We ran r²SCAN on Fe at the Σ3 (112)[1-10] symmetric tilt grain boundary in bcc Mo (most stable site, one solute atom per 0.73 nm²) and found that its shortest Fe-Mo distance from the solute is 2.67 Å, its Bader charge of the Fe solute is -0.07 e, its Hirshfeld magnetic moment of the Fe solute is 2.71 μB and its Voronoi volume of the Fe solute is 15.5 Å³.